## rhombohedral Co3FeMn2Si2 [R3m]
r²SCAN results
largest atomic moment: 3.09 μB
magnetisation: 1.19 T
size of the spin polarisation at Fermi level: 100 %
lead of parallel spins over the best other order: -75 meV per magnetic atom

## GaCr3O6 [I41/amd]
HSE06 results
largest atomic moment: 2.37 μB
magnetisation: 0.00 T
lead of parallel spins over the best other order: -36 meV per magnetic atom